Formula	Space group	Case	experimental value	Theory	Remark	Result
Sr2Au6AgZn	C2/m	neutral Au vacancy (site 2 of 2), 30-atom cell	-	r2SCAN+D3(BJ)	-	density of states within about 0.4 eV of the Fermi level 0.351 states/eV per atom
β-MoB$_{2}$	-	Mn$_{\mathrm{Mo}}$, site fraction 1/8	-	BEEF-vdW	doubtful: it includes the strain energy of another functional's geometry	substitution energy 0.77 eV
Fe2 S1 Se1	P4mm	neutral V$_{\mathrm{Se}}$, 32-site supercell	-	PBEsol+DMFT	-	largest lasting moment of a d shell in the paramagnet 1.773 μB; largest instantaneous moment of a d shell 2.370 μB
Ga2 Mn1 O8 W1	Cmmm	neutral V$_{\mathrm{O}}$ (next to 2 Ga and 1 W), 24-site supercell	-	PBEsol	-	computed widest gap near the Fermi level 0.337 eV; computed gap between filled and empty levels 0.000 eV
As1 P2 Sr1	Cm	-	-	HSE06	doubtful: it includes the strain energy of another functional's geometry	energy of mixing from SrP3 and SrAs3 in the C2/m structure 16.75 meV/atom
Co2 Ni1 Ta1	-	(0001)-cut slab, roughly 12 angstroms thick, using the ordered phase's crystallographic axes, outermost cobalt atoms replaced by ruthenium	-	HSE06	-	computed band gap 0.00 eV
Co1 Hf2 Sn1	P2$_{1}$/m	(100) facet, t$_{film}$ = 16.3 Å	-	HSE06	doubtful: it includes the strain energy of another functional's geometry	surface energy 1.40 J/m2
Co1 Ir1 W2	P4/mmm	neutral Ir$_{\mathrm{W}}$, 32-site supercell	-	PBEsol	-	density of states within about 0.4 eV of the Fermi level 0.599 states/eV per atom
Ba1 Bi1 Cu1	P$\bar{6}$m2	neutral Bi$_{\mathrm{Cu}}$, 24-site supercell	-	AM05	-	density of states within about 0.4 eV of the Fermi level 0.329 states/eV per atom
Ge1 Si5	Cc	neutral V$_{\mathrm{Si}}$ (site 2 of 5), 72-site supercell	-	LDA	doubtful	net spin moment of the cell 0.500 μB; largest spin moment on one atom 0.069 μB
Se2 Te1	R$\bar{3}$m	2D sheet, 2-layer	-	HSE06+D3	-	mean distance to the nearest neighbour 2.789 Å; height between the outermost atoms 9.681 Å; mean spacing of the layers 6.408 Å
Ag2 In6 Sn1	Cm	neutral C$_{\mathrm{i}}$, 27-atom host supercell, chemical potentials taken from the elemental phases	-	r2SCAN+SOC	-	formation energy 2.51 eV
Fe3AlGe	R-3m	(10-11) surface, 8.4 Å film	-	PBEsol	-	mean distance to the nearest neighbour 2.395 Å; distance between the film's outermost nuclei 7.444 Å; shortest distance between two atoms 2.341 Å
alpha-NbO$_{2}$	I4$_{1}$/a	-	band gap = 0.88 eV	HSE06	-	computed widest gap near the Fermi level 1.534 eV; computed gap between filled and empty levels 1.534 eV
Au4 Cu5 Ni1	P4/mmm	(110) facet, t$_{film}$ = 8.2 Å	-	PBEsol	-	surface energy 1.57 J/m2
Nb1 Ru6 Ti5	Immm	neutral V$_{\mathrm{Ti}}$ (site 2 of 3), 24-atom host supercell, chemical potentials taken from the elemental phases	-	PBEsol	-	formation energy 3.46 eV
Ga2 Sr5	C2/c	(001) facet, t$_{film}$ = 4.0 Å	-	PET-OMAD-S (machine-learned potential)	-	surface energy 0.43 J/m2
NdP5	P21/m	(001) surface, 5.2 Å film	-	r2SCAN	-	electron affinity 4.42 eV
O1 Pb1	P6$_{3}$mc	2D sheet, 4-layer	-	r2SCAN+rVV10	doubtful	electron affinity 2.42 eV
N3 U2	P$\bar{3}$m1	(0001) facet, t$_{film}$ = 11.3 Å	-	HSEsol	-	magnetic moment 0.60 μB/atom
ZrWMo2S8	P-6m2	-	-	r2SCAN+SOC	-	density of states within about 0.4 eV of the Fermi level 0.134 states/eV per atom
Hf2 S8 Sn1 Ti1	C2/m	-	-	MACE-MPA-0+D3(BJ) (machine-learned potential)	-	shear modulus (Hill average) 26.84 GPa; Young's modulus (Hill average) 67.33 GPa; Poisson's ratio (Hill average) 0.254
Au1 Ni1 Sn3	P2$_{1}$/c	(001) facet, t$_{film}$ = 8.4 Å	-	HISS	-	work function 4.41 eV
Ba4 Bi2 S1	C2/m	(110) facet, t$_{film}$ = 8.9 Å	-	HSE06	-	ionization potential 3.09 eV